Calculated properties

crystal & space group & case & functional & remark & result \\
\hline
Cu2CdSnTeSe3 & Cm & - & r2SCAN + SOC & The undoped crystal's own electrons and holes change the coefficient by 10 μV/K or more up to 10¹⁹ per cm³ at 300 K, up to 10²⁰ at 600 K and up to 10²⁰ at 900 K, and the second set's often at heavier doping and lower temperature too. Those values, of which some even have their sign reversed, hang on the gap, and on giving electrons and holes the same relaxation time. r2SCAN usually makes a gap too narrow. HSE06 gives these bands a gap of 0.53 eV & undoped conductivity-to-relaxation-time ratio in the third most conductive principal direction at 300 K 0.34 ×10¹⁸ per Ω m s; undoped conductivity-to-relaxation-time ratio in the third most conductive principal direction at 600 K 1.2 ×10¹⁸ per Ω m s; undoped conductivity-to-relaxation-time ratio in the third most conductive principal direction at 900 K 2.6 ×10¹⁸ per Ω m s \\
magnesium gallium oxide (MgGa$_4$O$_7$) & C2/c & absolute temperature 300 K & r2SCAN & - & median speed of heat-carrying phonons along the highest-κ direction 2.5 km s⁻¹; median lifetime of heat-carrying phonons along the direction of highest thermal conductivity 10 ps \\